Computed values

HfFe31Pd32 in I4/mmm, #139
functional: r²SCAN
shear modulus: 72 GPa
modulus of elasticity in tension: 190 GPa

Zr2TcOs in Fm-3m, #225
functional: r²SCAN
shear modulus: 95 GPa
modulus of elasticity in tension: 246 GPa

WMo in Cmmm
functional: r²SCAN
shear modulus: 144 GPa
modulus of elasticity in tension: 372 GPa

Sc2OsAl in P4/mmm, #123
functional: r2SCAN+rVV10
shear modulus: 74 GPa
modulus of elasticity in tension: 184 GPa

orthorhombic perovskite PbRuO3 in Pnma, #62
functional: r²SCAN
shear modulus: 60 GPa
modulus of elasticity in tension: 164 GPa

Sr4Ni in Cmcm
functional: r2SCAN+rVV10
shear modulus: 10 GPa
modulus of elasticity in tension: 24 GPa

Hf2TiN in C222_1, #20
functional: r²SCAN
shear modulus: 76 GPa
modulus of elasticity in tension: 198 GPa

SmTiO3Cl in C2/m, #12
functional: r²SCAN
shear modulus: 41 GPa
modulus of elasticity in tension: 108 GPa

Dy2Te5O13 in P-1, #2
functional: r2SCAN+rVV10
shear modulus: 33 GPa
modulus of elasticity in tension: 81 GPa

ScPdP in Pnma, #62
functional: r²SCAN
shear modulus: 75 GPa
modulus of elasticity in tension: 192 GPa

SrAuSn3 in I4mm, #107
functional: r²SCAN
shear modulus: 11 GPa
modulus of elasticity in tension: 30 GPa

Ga15HfSe40 in P1, #1
functional: r2SCAN+rVV10
shear modulus: 13 GPa
modulus of elasticity in tension: 33 GPa

Cs3P2I9 in P-3m1
functional: r2SCAN+rVV10
shear modulus: 10 GPa
modulus of elasticity in tension: 24 GPa

IrNb9Se20 in P-1
functional: r2SCAN+rVV10
shear modulus: 25 GPa
modulus of elasticity in tension: 61 GPa

ScPt2 in I4_1/amd, #141
functional: r²SCAN
shear modulus: 83 GPa
modulus of elasticity in tension: 217 GPa

Ca4Al2N in I4_1/amd, #141
functional: r²SCAN
shear modulus: 38 GPa
modulus of elasticity in tension: 91 GPa